Simulation summary

HSE06//r2SCAN+rVV10 gives the removal of one surface atom as GaBr3(g) on initially bare amorphous InGaZnO4, after replacing 3.4 O per nm² by 2 Br each (1.16 nm² cell) (remark: not checked against measurements; a rebuilt layer, which a real surface needn't reach; an upper bound; one patch of a glass that a learned potential made) an E_rem, lowest value among the sites found, any ligands sourced from the surface of 2.26 eV.

HSE06 on r2SCAN+rVV10 geometries gives wurtzite AlN doped with 16.7% B on the cation sites (zero stress, single Al40B8N48 SQS, lowest-energy unconstrained switching path found, 48 f.u. reversed) (remark: not checked against measurements) a barrier height for polarization switching of 77.7 meV per formula unit.

LAK on r2SCAN geometries gives F-43m SiGe containing 7.3×10²⁰ cm⁻³ of Sb_Si defects (3.12% of Si sites) (ordered alloy phase, periodic dopants in the neutral charge state, undoped r2SCAN lattice vectors, spin-orbit effects omitted) (remark: not checked against measurements) a Fermi energy E_F above the conduction-band minimum (CBM) of 0.219 eV.

r2SCAN predicts that substitutional Zr on the Ga site (Zr(Ga)) in monoclinic gallia (charge +1, on the Ga site with 6 O at 1.94 to 2.07 Å, atom: Ga with 4 O at 1.82 to 1.86 Å, 3.3 Å from the defect) has a QTAIM atomic charge of Ga in the ground state of 1.92 e and a shift in the QTAIM atomic charge of Ga from its value in the defect-free crystal of 0.01 e.

r2SCAN+rVV10//rev-vdW-DF2 gives CH adsorbed on Al/Sc-terminated Al3Sc(111) (lateral cell area: 1.16 nm²) (remark: not checked against measurements; the surface itself rearranges; may be too high, as it was run without spin; may be far too high, as forms that rebuild the surface were set aside) an adlayer formation energy per adsorbate at 8.6/nm², with gaseous CH4 and H2 as reference states of 1.26 eV.

r2SCAN+rVV10 predicts that a freestanding Hf0.5Zr0.5O2 membrane with (101) faces and 8 cation layers, derived from the polar oIII polymorph (Pca2_1) (c-axis polarization, plane-by-plane Hf/Zr alternation, 1 extra F⁻ on the + surface and as many extra H⁺ on the − surface per 37 Å² cell) (remark: not checked against measurements) has an average Bader charge on the cations of cation plane 7, counting from the surface with positive polarization charge of 2.67 e and an average Bader charge on the cations of cation plane 8, counting from the surface with positive polarization charge of 2.60 e.

ωB97M-V//r2SCAN+rVV10 gives the reaction O-H* + Ru(EtCp)(dmpd) → O-Ru(dmpd)* + EtCpH (first ligand exchange; dmpd = 2,4-dimethylpentadienyl) on SiO2(101) surface (α-cristobalite) bearing 4.9 OH/nm² as single silanols (lateral cell area of 1.63 nm²) (remark: not checked against measurements) a reactant adsorption energy (negative if bound) of -1.16 eV, an E_rxn (separated products vs. separated reactants) of 1.72 eV, a ΔE_rxn from the separated reactants to the separated products, at the most favourable site found of 1.27 eV, a ΔE_rxn from the separated reactants to the adsorbed products, prior to desorption of 0.06 eV and an energy of desorption of the gaseous product of 1.66 eV.

ωB97X-D3(BJ) predicts that the reactant complex of the gas-phase ligand exchange Rh(acac)(cod) + BH3 → RhH(cod) + BH2OC(CH3)(CHC(CH3)(O)) (singlet; acac: acetylacetonate, cod: 1,5-cyclooctadiene) has a d(B–O) for the bond formed by the reaction of 3.09 angstrom and a B-O MBO (bond formed on reaction) of 0.00.

RPBE//r2SCAN+rVV10 gives the etch step (*NH)2(*O)SiF + HF(g) → (*NH)2SiF2 + *OH (HF breaking the Si-O back bond) on a-Si2N2O with coverages of 1.7 nm⁻² for NH2, 3.4 nm⁻² for OH and 3.4 nm⁻² for NH (Si center with initial d(Si–F) = 1.59 Å, d(Si–O) = 1.64 Å and d(Si–N) = 1.69, 1.71 Å, breaking the 1.64 Å bond, cell area 1.18 nm²) (remark: r2SCAN+rVV10 missed its lab check on barriers; its edge-sharing tetrahedra may be unusually reactive; one patch of a glass that a learned potential made; one site of one small amorphous model; the surface is metastable, as it has a lower form) an energy barrier from the adsorbed reactants to the transition state of 1.51 eV, a transition-state energy relative to the separated reactants of 1.37 eV and a back-reaction barrier of 1.77 eV.

HSE06 gives a vacancy of N next to interstitial H in wurtzite GaN (P63mc) (in its lowest form at each charge) (remark: not checked against measurements) a lowest principal value of the force dipole tensor at defect charge q = 0 (positive when it dilates the crystal) of -3.2 eV, an intermediate eigenvalue of the elastic dipole tensor in charge state 0 (positive for lattice expansion) of 0.4 eV and a largest eigenvalue of the defect force-dipole tensor at charge 0 (positive when the defect expands the lattice) of 10.1 eV.

RPBE predicts that off-center substitutional Cl at the Si site in rhombohedral calcium disilicide (R-3m, No. 166) (Si 6c site with nearest-neighbor Si at 2.43 Å) (remark: not checked against measurements; it's magnetic in only some functionals) has a formation energy above that of the most favorable Cl site, at the Ca-rich extreme where the formation energy of a native defect falls to zero of 0.34 eV, a formation energy above that of the most favorable Cl site, at the Si-rich extreme where the formation energy of a native defect falls to zero of 1.50 eV and a relative formation energy of Cl (most stable site = 0) at chemical potentials midway between the two limits of 0.34 eV.

r2SCAN+rVV10 predicts that the reaction Al(iBu)3 → Al(iBu)2* + iBu* (Al(iBu)3 = triisobutylaluminium) on clean (110) facet of Mo (slab cell with a surface area of 1.54 nm²) has an Al–C separation at the saddle point for the bond that breaks of 2.38 angstrom and a lower bound on the magnitude of the imaginary vibrational frequency at the transition state of 58 cm-1.

r2SCAN+rVV10 gives Fe(acac)3 on hydroxylated α-Al2O3(0001) (15.3 bridging OH/nm²) (0.73 intact molecules per nm²) a q_ads (Bader, net) of 0.01 e, a vacuum level shift upon adsorption of -0.52 eV and an absolute value of the Hirshfeld magnetic moment on the adsorbate of 4.99 μ_B.

r2SCAN+rVV10//rev-vdW-DF2 predicts that the reaction CHCHCHCCHCH* → CHCHCHC* + C2H2* on Ru(10-11) (remark: not checked against measurements) has a reaction energy with each species adsorbed separately of -0.66 eV.

HSE06 on r2SCAN geometries gives an O atom (bonded to 1 In, 1 Ga and 1 Zn; to 2 In, 1 Ga and 1 Zn without the defect; 3.58 Å from the defect) at an O vacancy (charge +2; the missing O was bonded to 1 In, 1 Ga and 1 Zn; nearest metals In at 2.8 Å, Zn at 2.9 Å, Ga at 3.1 Å, In at 3.3 Å and Ga at 3.5 Å) in a-In–Ga–Zn–O with cation ratio In:Ga:Zn = 2:3:1 (remark: such values missed their lab check; a learned potential made the glass; includes a lasting rearrangement of the glass) a ¹⁷O C_Q of 5.68 MHz.

r2SCAN on r2SCAN+rVV10 geometries gives reacted HO2 (split into OH (on Cu) and O (on Cu)) on uncovered (111) face of copper (coverage 1.14 × 10¹⁴ cm⁻²) (remark: other products may be lower) a work function after adsorption of 4.65 eV.

r2SCAN gives interstitial O in alpha-AlF3 (R-3c) a nearest-neighbour O–F distance, charge state +1 of 1.34 angstrom, a nearest-neighbour O–F distance, charge state 0 of 1.43 angstrom and a nearest-neighbour O–Al distance, charge state -1 of 1.73 angstrom.

PBEsol gives orthorhombic nickel diantimonide (Pnnm, No. 58) (r²SCAN meta-GGA geometry, axes labelled b, a, c from longest to shortest) a Sharvin conductance per unit area through the (001) plane of 0.577 ×10¹⁵ S/m², a Sharvin conductance per unit area through the (100) plane of 0.550 ×10¹⁵ S/m², a Sharvin conductance per unit area through the (010) plane of 0.485 ×10¹⁵ S/m², a Sharvin conductance per unit area through the (110) plane of 0.532 ×10¹⁵ S/m², a Sharvin conductance per unit area through the (101) plane of 0.588 ×10¹⁵ S/m² and a Sharvin conductance per unit area through the (011) plane of 0.556 ×10¹⁵ S/m².

scalar-relativistic MP2 predicts that a free pair of neutral rubidium and tantalum atoms (lowest state found, impact parameter b = 0, vs. E_cm) (remark: not checked against measurements; lacks spin-orbit coupling, which matters here; less sure, as one determinant describes the pair poorly) has a distance of closest approach at 1 eV of 2.384 angstrom and a distance of closest approach at 3 eV of 2.095 angstrom.

CCSD(T)//PBE0-D3(BJ) predicts that the gas-phase reaction Sb(NEtMe)3 → Sb(NHMe)(NEtMe)2 + C2H4 (remark: not checked against measurements) has a one-step enthalpic barrier at 298 K of 257.4 kJ mol⁻¹.

CCSD(T)//ωB97X-D3(BJ) predicts that the gas-phase dissociative ionization e⁻ + Rh(OMe)3 → Rh(OMe)2 + OCH3⁺ (rearranged) + 2 e⁻ (remark: not checked against measurements) has an E_th (thermochemical, 0 K) of 9.52 eV.

PW6B95-D3(BJ)//ωB97X-D3(BJ) gives gaseous Co(SiH3)(CO)2 (remark: a ground state's spin is unsure) a singlet energy relative to the triplet of 24.6 kJ mol⁻¹.

B2GP-PLYP-D3(BJ)//ωB97X-D3(BJ) predicts that the dissociative (e,2e) ionization of gas-phase RuCl(CO)3 to CO⁺ and neutral RuCl(CO)2 (remark: not checked against measurements) has an E_th (thermochemical, 0 K) of 15.26 eV.

rev-vdW-DF2 predicts that the reaction Ru(EtCp)* + H* → Ru* + EtCpH* on Ru/Si-terminated CsCl-type RuSi(110) (EtCpH: 1-ethylcyclopentadiene) (remark: this method missed its lab check; the saddle has no imaginary mode on a rigid slab; close to its periodic image, so may depend on the cell's size; the saddle is only one stage's, and another may be higher; the barrier may be too low, as DFT didn't follow the whole path; DFT didn't follow the whole path) has an activation barrier from reactants adsorbed at infinite separation of 2.67 eV.

harmonic transition-state theory on rev-vdW-DF2 gives the elementary step Al(CH3)I* → Al(CH3)* + I* on the Al-terminated (110) surface of γ-TiAl (remark: this method missed its lab check on barriers) a base-10 logarithm of the forward reaction rate constant in s⁻¹ at 200 °C of 12.2, a base-10 logarithm of the forward reaction rate constant in s⁻¹ at 300 °C of 12.2, a base-10 logarithm of the forward reaction rate constant in s⁻¹ at 400 °C of 12.2 and a log₁₀(k_−1/s⁻¹), reverse step, per site with θ = 1 for each reacting adsorbate, T = 300 °C of 11.5.

scalar-relativistic LDA gives a free pair of neutral strontium and mercury atoms (lowest state found, referenced to the free atoms) (remark: not checked against measurements) a pair interaction energy at an interatomic distance of 1.4 Å of 49.72 eV, a pair interaction energy at an interatomic distance of 1.5 Å of 34.21 eV, a pair interaction energy at an interatomic distance of 1.6 Å of 23.89 eV, a pair interaction energy at an interatomic distance of 1.8 Å of 12.03 eV, a pair interaction energy at an interatomic distance of 2 Å of 6.219 eV and a pair interaction energy at an interatomic distance of 2.2 Å of 3.303 eV.

r2SCAN gives N at an interstitial site (N(i)) in cubic metallic rhodium (Fm-3m, No. 225) (N at its preferred site, with 6 Rh in its coordination shell) (remark: rough, from a coarse k-mesh) a V_rel of 8.9 Å³.

LDA gives (Li, Ta)-codoped w-AlN with Li on 8.33% and Ta on 8.33% of cation sites (zero stress, one Al40Li4Ta4N48 special quasirandom structure (SQS), single-domain) (remark: not checked against measurements) an elastic tensor component C11 of 331 GPa, an elastic tensor component C12 of 141 GPa, an elastic tensor component C13 of 116 GPa, an elastic tensor component C33 of 220 GPa and an elastic tensor component C44 of 101 GPa.

ωB97M-V//ωB97X-D3(BJ) gives the gas-phase electron-impact dissociative ionization CClBr2I + e⁻ → I⁺ + CClBr2 + 2e⁻ an E_th (thermochemical, 0 K) of 11.91 eV.

vdW-DF2 predicts that Si(OEt)4 adsorbed on bare TiN(100) (0.86 intact molecules per nm²) (remark: the same calculation in r2SCAN+rVV10 missed its lab check) has an E_ads (negative for stable adsorption) of -1.30 eV.

r2SCAN ΔSCF on HSE06 geometries predicts that a C atom (bonded to 1 F at 1.33 Å and 3 Si at 1.99 to 2.03 Å; bonded to the added F; 0.4 Å into the amorphous SiO2 from the interface at the Si face (0001) of 4H-SiC) at a C dangling bond (backed by three Si, a C adatom over a second-layer C) with added F (charge 0; 1.1 Å into the amorphous SiO2 from the interface at the Si face (0001) of 4H-SiC) in a stack of 4H-SiC slab with SiO2-covered polar surfaces (remark: atoms' shifts narrowly missed their lab check; one small model of the interface; includes this model's interface dipole) has a C 1s core-level shift (CLS) referenced to the average binding energy inside the 4H-SiC with the defect absent of 2.46 eV.

PBE0-D3(BJ)//ωB97X-D3(BJ) gives the gas-phase dissociative electron attachment e⁻ + 2-C5F8 → CF3CCCF2⁻ + CF3 (parent molecule: octafluoro-2-pentyne) (remark: not checked against measurements) an E_th (thermochemical, 0 K) of 1.17 eV.